compound & space group & case & functional & remark & (+1/0) charge transition level above the VBM at +2% biaxial strain in the (001) plane [eV] \\
\hline
4H-silicon carbide & P6₃mc, #186 & defect pair of a S atom occupying a C lattice site and the C vacancy, in its lowest form at each charge & hybrid DFT (HSE06) & its two charges lie on unlike sites or axes; a charge isn't stable at this strain; not checked against measurements & 1.419 \\